orthorhombic SrMg$_2$Pt (Cmcm) by PBEsol+SOC -> plasma frequency along the a axis 3.5 eV, ħω_p,b 3.0 eV, Drude plasma energy ħω_p in the c direction 4.5 eV
orthorhombic TiP$_2$ (Pnma) by DFT-r2SCAN -> Drude plasma frequency 2.2 eV, rms electron speed at E$_F$ 0.37 ×10⁶ m/s, Allen–Dynes logarithmically averaged phonon energy 29 meV, ħω̄_2 33 meV, product λ⟨ω²⟩ of electron-phonon coupling strength and mean-square phonon energy 260 meV², energy below which phonons contribute 50% of the EPC constant λ 32 meV